## YRuCu [Imma], -1% biaxial strain in the (001) plane
r2SCAN results
a: 5.031 Å
b-axis lattice constant: 5.100 Å
c: 7.873 Å
mass per unit volume: 8.336 g/cm³
mean NN distance: 2.686 Å
shortest bond length from Ru to its first coordination sphere: 2.550 Å

## LiZrPtIn [F-43m]
AM05 results
elastic stiffness coefficient c44: 100.1 GPa
ν_H: 0.271
longitudinal wave velocity of the polycrystalline aggregate: 4.801 km s⁻¹
transverse elastic wave velocity in the polycrystal: 2.691 km s⁻¹
Debye temperature Θ_D from the average sound velocity: 346.9 K

## HgZn4Te5 [I-4m2], +2.4% shear strain between [100] and [001]
PET-OMat-S (machine-learned potential) results
ΔE vs. the undeformed cell: 1.467 meV atom⁻¹
σ_shear: 0.639 GPa

## Cd6Te5Se [Cm], +2.25% biaxial strain in the (010) plane
HSE06 results
theoretical band gap: 1.14 eV

## AuBiTe2 [R-3m]
HSE06 results
volume: 28.4 Å³ per atom

## BaMg2P2O8 [P-3]
mBEEF results
remark: doubtful
hole conductivity effective mass (directional harmonic mean): 7.896 mₑ

## NbIrCo4 [F-43m]
SOGGA results
ΔE_f: -0.19 eV atom⁻¹

## TiNbSi2As2 [P4mm]
SevenNet-0 (machine-learned potential) results
bulk modulus: 135 GPa

## monoclinic Cu2SiS3, +3% biaxial strain in the (001) plane
PBEsol results
remark: doubtful
low-frequency dielectric constant: 11.3

## ZrRhNiCu [Pmmm], +4.5% uniaxial strain along [001], other dimensions held
SG4 results
density of states within about 0.2 eV of the Fermi energy: 0.240 states/eV per atom
mean Fermi velocity ⟨v_F⟩: 3.439 10⁵ m/s
ΔE vs. the undeformed cell: 21.00 meV atom⁻¹
σ (uniaxial, tension positive): 10.68 GPa

## Si3C [P3m1]
GFN1-xTB (tight binding) results
density of states within about 0.2 eV of the Fermi energy: 0.047 states/eV per atom

## NiAs-type ScTe, -1% uniaxial strain along [1-100]
HSE06 results
frequency of the lowest Γ-point optical mode (negative values denote imaginary frequencies): 121.9 cm⁻¹

## CdMg2S2Se [R3m], at 4 GPa
LDA results
theoretical band gap: 1.50 eV

## NiAg2In4 [R-3m]
WC results
theoretical band gap: 0.00 eV

## BaVF6 [R-3m]
PBEsol results
max. atomic spin moment m_s: 0.815 μB

## thortveitite (Sc2Si2O7), -1.5% biaxial strain in the (100) plane
PBEsol results
theoretical band gap: 4.49 eV

## Y4O [Pm-3m], on the lattice of La4O
HSE06 results
theoretical band gap: 0.00 eV

## V2Ru5Ir [Amm2]
optB86b-vdW results
density of states within about 0.2 eV of the Fermi energy: 1.340 states/eV per atom

## EuGe2-type BaSi2
LDA results
ab-plane ρ × λ: 22.64 10⁻¹⁶ Ω m²
(ρλ)_c: 28.54 10⁻¹⁶ Ω m²

## MgHg4STe4 [I-4m2], at 6 GPa
HSE06 results
volume: 29.6 Å³ per atom

## Hf3Co6Al2In [Immm]
LDA results
density of states within about 0.4 eV of the Fermi energy: 0.703 states/eV per atom
degree of spin polarisation around E_F: 11.82 %
max. atomic spin moment m_s: 0.449 μB

## ZrRuFeGe [F-43m]
r2SCAN+rVV10 results
theoretical band gap: 0.38 eV

## GeIn4STe6 [P-3m1]
r2SCAN results
density of states within about 0.4 eV of the Fermi energy: 0.247 states/eV per atom

## monoclinic Ag2CO3, at 4 GPa
LDA results
theoretical band gap: 0.56 eV
lab value: Ag2CO3 (monoclinic, P21/m) at ambient pressure: band gap 2.5 eV